Task: estimate the r2SCAN+rVV10 result for Pd2VTe3 [P21/m].
Answer: occupation n_4d per Pd atom 9.3, centroid of the occupied Pd 4d PDOS (EF = 0) -3.32 eV, occupation n_3d per V atom 3.9, centroid of the occupied V 3d PDOS (EF = 0) -1.73 eV, occupation n_5s per Te atom 1.8 and centroid of the occupied Te 5s PDOS (EF = 0) -11.52 eV

Task: estimate the r2SCAN result for Ca2InNbO6 [P21/c].
Answer: B0 162 GPa

Q: What does r2SCAN+rVV10 shifted to the HSE06 gap give for C₈H₁₂FNO₄S [P1̄, triclinic]?
A: The refractive index n (λ → ∞) is 1.65, the ε∞ is 2.71, the 589 nm refractive index is 1.67, the long-wavelength birefringence is 0.211, the Δn at 589 nm is 0.233 and the reciprocal dispersive power is 40.

Q: What does r2SCAN+U give for Cs2NaCeBr6 [Fm-3m]?
A: The highest Br NQR frequency is 20.6 MHz.

Q: What does r2SCAN+rVV10 give for Al1 Cl6 K1 Mg1 [P3̄1c, trigonal]?
A: The VB1–VB2 splitting is 0.00 eV.

Q: What does r2SCAN give for NbSbO4 [Pna21]?
A: The EFG Vzz (Nb) is 7.98 ×10²¹ V/m², the EFG asymmetry parameter η at the Nb site is 0.41, the Nb NQCC (absolute value) is 61.8 MHz, the highest Nb NQR frequency is 10.2 MHz, the EFG Vzz (Sb) is -34.2 ×10²¹ V/m² and the EFG asymmetry parameter η at the Sb site is 0.24.

Task: estimate the r2SCAN result for CaRu2Ge2 [I4/mmm].
Answer: EFG Vzz (Ca) -3.55 ×10²¹ V/m², EFG asymmetry parameter η at the Ca site 0.00, Ca NQCC (absolute value) 3.50 MHz, highest Ca NQR frequency 0.750 MHz, EFG Vzz (Ru) 6.97 ×10²¹ V/m² and EFG asymmetry parameter η at the Ru site 0.00

Q: What does r2SCAN+U+rVV10 give for Mn5 O12 V1 [C2/m, monoclinic]?
A: The mean atomic volume is 11 Å³/atom.

Q: What does r2SCAN give for Nb5 Sb2 Ti1 [P4̄m2, tetragonal]?
A: The density of states at the Fermi level is 0.97 per eV per atom.

Q: What does r2SCAN+rVV10 give for ordered Na₁.₅Li₀.₅PaSe₃ [C2/m, monoclinic]?
A: The heat of formation is -1.6 eV/atom.

Q: What does r2SCAN give for Ga2 Ho3 Ni6 [Im3̄m, cubic]?
A: The B0 is 114 GPa.

Q: What does r2SCAN+rVV10 give for Ag1 Br6 In1 Rb1 [C2, monoclinic]?
A: The mean atomic volume is 35 Å³/atom.

Q: What does r2SCAN+rVV10 shifted to the HSE06 gap give for Nd(NO₃)(SO₄)·3H₂O [P2₁/m, monoclinic]?
A: The refractive index n (λ → ∞) is 1.62, the ε∞ is 2.63, the 589 nm refractive index is 1.64, the long-wavelength birefringence is 0.125, the Δn at 589 nm is 0.135 and the reciprocal dispersive power is 57.

Task: estimate the r2SCAN result for S4 Si1 Te4 V4 [F4̄3m, cubic].
Answer: mean Bader effective charge QB of V 1.36 e, mean Bader effective charge QB of Si 0.90 e, mean Bader effective charge QB of Te -0.61 e and mean Bader effective charge QB of S -0.97 e

Task: estimate the r2SCAN result for Co1 N1 Si1 Y1 [P4/nmm, tetragonal] (remark: metallic, and in good metals electrons carry most of the heat).
Answer: B/G ratio 2.04, speed of longitudinal sound waves 6.99 km/s, transverse sound velocity 3.81 km/s, Debye velocity 4.25 km/s, Debye temp. 531 K and minimum phonon thermal conductivity 1.4 W/m·K

Q: What does r2SCAN give for Au5Bi2 [C2/m]?
A: The density of states at the Fermi level is 0.33 per eV per atom.

Task: estimate the r2SCAN result for Li2CeN2 [P-3m1].
Answer: mh (∥ ab) 1.1 m₀ and effective hole mass along the crystallographic c axis 1.1 m₀

Q: What does r2SCAN give for Ca1 Cu1 Ni1 Zn1 [R3m, rhombohedral]?
A: The mean atomic volume is 18 Å³/atom.

Task: estimate the r2SCAN result for B1 Mg1 Rh3 [Pm3̄m, cubic].
Answer: EFG Vzz (Mg) 0.00 ×10²¹ V/m², EFG Vzz (Rh) -6.03 ×10²¹ V/m², EFG asymmetry parameter η at the Rh site 0.00 and EFG Vzz (B) 0.00 ×10²¹ V/m²

Q: What does r2SCAN give for As2 Hg1 O8 Ti1 [C2/m, monoclinic]?
A: The distance to the convex hull is 0.0 meV atom⁻¹, the cohesive energy (E_coh) is 4.49 eV/atom, the density ρ is 5.05 g/cm^3 and the formation energy per atom including spin-orbit coupling is -1.682 eV/atom.

Task: estimate the r2SCAN result for Ni2 Pt1 Ti1 [Cmcm, orthorhombic] (remark: metallic, and in good metals electrons carry most of the heat).
Answer: Wiedemann–Franz electronic thermal conductivity at room temperature 29 W/m·K, B/G ratio 2.41, speed of longitudinal sound waves 5.47 km/s, transverse sound velocity 2.82 km/s, Debye velocity 3.16 km/s, Debye temp. 404 K and minimum phonon thermal conductivity 1.1 W/m·K

Q: What does r2SCAN give for BaAg(SeO4)2 [P-1]?
A: The Néel temperature is 2.6 K, the mean-field ordering temperature is 4.0 K, the Curie–Weiss temperature is -2.9 K, the spin wave (SW) bandwidth WSW is 2.5 meV, the maximum magnon velocity is 1.4 km/s and the velocity of the slowest spin waves is 0.43 km/s.

Q: What does r2SCAN give for ordered Zr₀.₅Ti₀.₅Sb [P2₁, monoclinic]?
A: The abs. cross section per particle volume (small sphere in water, 400–700 nm) is 12 μm²/μm³ and the abs. cross section per particle volume (small sphere in water, 700–1350 nm) is 5.0 μm²/μm³.

Task: estimate the r2SCAN+rVV10 result for Lu(OH)2Cl [P21/m].
Answer: effective mass of holes at 6° to the a-axis 0.79 m₀, mh* (6° from c*) 3.8 m₀ and mh* (∥ b) 4.8 m₀